Simulation summary

compound, space group, system, functional, theoretical E_gap [eV], experiment
orthorhombic CSe2, "Pnma, #62", -, mTASK, 3.1, -
orthorhombic Au2Cu3NiGa2, "Amm2, #38", -, HSE06, 0.0, -
tetragonal HfRh, "P4/mmm, #123", keeping the TiRh lattice, r2SCAN, 0.0, "unstrained HfRh (phase not stated): band gap = 0 eV (a metal, no gap)"
monoclinic ordered CuInTe1.5S0.5, "C2, #5", uniaxial strain ∥ [001]: +1.6%, HSE06, 1.0, -